DFT results

r²SCAN+rVV10 run on MnSnS4 (P2/m), ferromagnetic (001) planes stacked antiferromagnetically finished: net magnetic moment = 0.0 μB per atom
PBEsol run on Y3MnAl3Ga2 (P-62m), at the lattice parameters of Y3MnAl3Si2 finished: net magnetic moment = 0.3 μB per atom